Within HSE06 ΔSCF on r²SCAN+rVV10 geometries, a C atom (bonded to 3 H and C) of intact adsorbed acetic acid on aminated monoclinic HfO2(001) with 3.8 × 10¹⁴ cm⁻² bridging NH2 and 3.8 × 10¹⁴ cm⁻² bridging OH (coverage 0.95 × 10¹⁴ cm⁻²) (remark: not checked against measurements; the surface is metastable, as it has a lower form; at best metastable, as a reacted form is lower; a bond of the surface opens) is found to have a ΔBE(C 1s) vs. C bonded to 3 H and C in AcOH(g) of -1.86 eV.
the surface reaction Mo(C6H6)(CO)_ads → Mo(C6H6)_ads + CO_ads over Mo(110) was studied in RPBE//rev-vdW-DF2 (remark: this method puts whole depositions too far uphill; close to its periodic image, so may depend on the cell's size), where its ΔrE for separately adsorbed species equals 0.47 eV.
Within HSE06-D3(BJ)//r²SCAN+rVV10, the reaction butanal → C4H7O* + H* (as an enolate) on amorphous Al2O3 with 7.2 OH per nm² (1.11 nm² cell) (remark: r2SCAN+rVV10 missed its lab check on barriers; one patch of a glass that a learned potential made; the slab has a lower form) is found to have an ETS relative to the separated reactants of -0.09 eV.
O-deficient, Er-doped monoclinic HfO2 (P21/c), 6.25% of cation sites holding Er and 1.56% of O sites empty for charge neutrality (in-plane lattice fixed to the polar phase's (111) plane at +2% biaxial strain, most stable orientation of this phase, one Hf30Er2O63 special quasirandom structure) was studied in r²SCAN+rVV10, where its mean Born dynamical charge of Er equals 3.86 e, its mean Born dynamical charge of Hf equals 5.12 e and its mean Born dynamical charge of O equals -2.56 e.
Within harmonic transition-state theory on r²SCAN+rVV10//rev-vdW-DF2, the surface reaction NbCl5* + Si* → NbCl4* + SiCl* on the Si-terminated NbSi2(10-12) surface (remark: the same calculation in rev-vdW-DF2 missed its lab check on barriers; the saddle has no imaginary mode on a rigid slab) is found to have a log10 of the forward rate constant in s⁻¹ at 200 °C, per site at unit coverages of 1.1, a log10 of the forward rate constant in s⁻¹ at 300 °C, per site at unit coverages of 3.1, a log10 of the forward rate constant in s⁻¹ at 400 °C, per site at unit coverages of 4.4 and a log10 of the backward rate constant in site⁻¹ s⁻¹ at 300 °C and unit coverages of -3.4.
Within B2GP-PLYP-D3(BJ)//ωB97X-D3(BJ), the electron-induced loss of a singly charged oxygen cation from gas-phase TiOBr2 leaving neutral TiBr2 and 2 free electrons (remark: not checked against measurements) is found to have a thermodynamic threshold energy at 0 K of 20.49 eV.
gaseous Si(nPr)(OMe) (name: methoxo(propyl)silicon) was studied in ωB97X-D3(BJ), where its vibrational zero-point energy equals 3.728 eV.
Within HSE06, N on O's site in InGaZnO4 (space group P2/m) (Ga and Zn ordered in rows, charge +1, spin 1, on the O site with 2 Ga and 2 Zn at a mean 1.99 Å, about Cs symmetry, nucleus: Zn with 3 O at 1.95 to 1.97 Å and 1 N at 2.04 Å, 2.04 Å from the atom with the most spin, mean of 2 alike) (remark: this charge is never the stable one) is found to have a zinc-67 nuclear quadrupole coupling constant (NQCC) of 22.3 MHz, an EFG asymmetry parameter η of 0.50, a Voronoi atomic spin population ρ of 0.050 electrons, a s-orbital spin population in the atom's PAW sphere of -0.008 electrons, a p-orbital spin population in the atom's PAW sphere of 0.009 electrons and an atomic d spin population ρd (PAW sphere) of 0.049 electrons.
Within ωB97X-D3(BJ), gaseous C2F3I⁺ (doublet, cation of: trifluoroiodoethylene) is found to have a vibrational zero-point energy of 0.541 eV, a lowest harmonic frequency of 114 1/cm and a highest harmonic frequency of 1615 1/cm.
Interstitial H next to interstitial H in 2H-MoS2 (space group P63/mmc) (2H polytype, at the measured lattice, charge 0) was studied in r²SCAN, where its S Bader charge averaged over 3 atoms located 2.4 Å from the center of the defect equals -0.62 e, its S Bader charge averaged over 3 atoms located 2.5 Å from the center of the defect equals -0.62 e, its Mo Bader charge averaged over 6 atoms located 3.6 Å from the center of the defect equals 1.24 e, its S Bader charge averaged over 2 atoms located 4.0 Å from the center of the defect equals -0.62 e and its Mo Bader charge averaged over 6 atoms located 4.8 Å from the center of the defect equals 1.24 e.
Within HSE06 on r²SCAN geometries, an In atom (bonded to 5 O at 2.06 to 2.24 Å) in amorphous InZnO_x (In/Zn = 2/1) (non-defective cell, melt-quench realization 2) (remark: such values missed their lab check, which had only other elements; a learned potential made the glass) is found to have a ¹¹⁵In nuclear quadrupole coupling constant (C_Q) of -86 MHz.
Within DD-r²SCAN, a Be-on-C substitution in 4H-silicon carbide (space group P6_3mc, No. 186) (at the k site of C, total magnetic moment 1 μ_B for q = -1 and 0 μ_B for q = -2) (remark: the same atoms are lower as another defect; such values missed their lab check) is found to have a lattice relaxation energy in charge state -1, starting from the relaxed structure of charge state -2 of 0.43 eV, a Huang-Rhys parameter for charge state -1, from the relaxed geometry of charge state -2 of 7.0, an accepting-mode phonon energy ħΩ for charge state -1, along the -1/-2 configuration coordinate of 54 meV, a lattice relaxation energy in charge state -2, starting from the relaxed structure of charge state -1 of 0.41 eV, a Huang-Rhys parameter for charge state -2, from the relaxed geometry of charge state -1 of 6.9 and an accepting-mode phonon energy ħΩ for charge state -2, along the -1/-2 configuration coordinate of 53 meV.
Within r²SCAN+rVV10 with HSE06 band edges, a Sc-on-Hf substitution in 1T-hafnium disulphide (space group P-3m1, No. 164) (optimal growth conditions for doping, Sc at -5.31 eV and Hf at -5.1 eV on a chemical-potential scale where the pure elements are 0) (remark: not checked against measurements) is found to have a defect formation energy ΔHD,q (q = +1, EF = EV) of 1.71 eV, a defect formation energy ΔHD,q (q = -1, EF = EV) of 1.15 eV and a midgap formation energy of 0.22 eV.
Within rev-vdW-DF2, the reaction Ta(NH3)F* → Ta(NH3)* + F* on N-terminated ε-TaN(10-11) is found to have a breaking Ta-F bond distance at the TS of 3.04 Å, an imaginary frequency of the transition state (magnitude, rigid slab) of 71 1/cm, a q_Bader(ads) at the TS of 0.43 e and a ΔE_ZPE‡ for the forward reaction of -0.02 eV.
the N2 interstitial in amorphous In2O3 (at a void-edge site hosting molecular N2 at q = 0, neither N coordinated to a metal, EF = EC, N2 gas reference) was studied in HSE06 (relaxed in HSE06) (remark: a learned potential made the glass; not checked against measurements; without dispersion; one site in one model), where its energy of formation for charge state 0 equals 1.11 eV.
Within r²SCAN, Zn at the Σ5 (210)[001] symmetric tilt grain boundary in fcc Rh (substituting for Rh 3.6 Å from the boundary plane, one solute atom per 0.81 nm²) (remark: this method missed its lab check) is found to have a segregation energy ΔE_seg from a bulk Rh substitutional site (negative if bound) of -0.09 eV.